DFT results

## pristine surface of amorphous InGaZnO₄, surface Zn atom (bonded to 3 O, and to Cl of the adsorbate; 1.6 Å below the adsorbate-free surface's top heavy atom) beside intact adsorbed TaCl5, adsorbate coverage of 0.86 per nm²
r2SCAN+rVV10 results
remark: one small patch, and a learned potential made the glass; partly dissociated, with a bond stretched by over 18%; a bond of the surface opens
shortest Zn–O bond: 1.90 Å
Zn-O bond length (max): 2.04 Å
bond length between surface Zn and adsorbate Cl: 2.30 Å